{"formula": "4H-SiC", "sg": "P63mc", "case": "Cu on Si's site, 4H polytype, charge +1, spin 1, on the hexagonal site of Si, about C1 symmetry, nucleus: Cu with 4 C at 2.00 to 2.02 Å, part of the defect, 2.01 Å from the atom with the most spin", "xc": "r2SCAN on HSE06 geometries", "net spin on the atom (in its Voronoi cell) [electrons]": 0.450}
{"formula": "c-elemental silicon", "case": "defect pair of interstitial H and a substitutional Ag impurity (H_i–Ag_Si), charge -1, spin 1/2, about Cs symmetry, nucleus: Si with 4 Si at 2.36 to 2.37 Å, 3.84 Å from the atom with the most spin, mean of 2 alike", "xc": "HSE06", "remark": "not fully relaxed", "net spin on the atom (in its Voronoi cell) [electrons]": 0.034, "net s spin on the atom (in its PAW sphere) [electrons]": 0.003, "net p spin on the atom (in its PAW sphere) [electrons]": 0.012, "net d spin on the atom (in its PAW sphere) [electrons]": 0.001}
{"formula": "monoclinic hafnium dioxide", "sg": "P2_1/c, #14", "case": "substitutional Au impurity at the Hf site (Au_Hf), charge -2, spin 1/2, about C1 symmetry, nucleus: Au with 4 O at 2.06 to 2.23 Å, part of the defect and with the most spin", "xc": "r2SCAN on HSE06 geometries", "net spin on the atom (in its Voronoi cell) [electrons]": 0.522}
{"formula": "α-quartz silicon dioxide", "case": "defect pair of a substitutional Ge impurity at the Si site and a substitutional B impurity at the Si site (Ge_Si–B_Si), charge 0, spin 1/2, about C1 symmetry, nucleus: Si with 4 O at 1.61 Å, 4.26 Å from the atom with the most spin", "xc": "DD-PBE0 on HSE06 geometries", "net spin on the atom (in its Voronoi cell) [electrons]": 0.000}